Simulation summary

Q: What does r²SCAN give for the (11-20) surface of SrRhZnIn (R3m) (8.8 Å film)?
A: The N(E) within ~0.2 eV of EF is 0.659 states/eV per atom.

Q: What does r²SCAN+D3(BJ) give for V2S (P4/nmm, #129)?
A: The N(E) within ~0.2 eV of EF is 0.685 states/eV per atom.